brizziite (NaSbO$_{3}$), (10$\bar{1}$1) surface, film thickness 4.5 Å by PBE0@PBE -> electron affinity 3.36 eV
NaLiGeTeO6 [R3] by B3LYP -> calculated band gap 5.05 eV